[DFT-r2SCAN] Ru3Co2Ni2 in R-3m, (10-11) surface, 8.9 Å film: work function φ = 4.65 eV
[DFT-PBEsol] L12 NbRu3, (311) surface plane, t_film = 5.8 Å: work function φ = 4.38 eV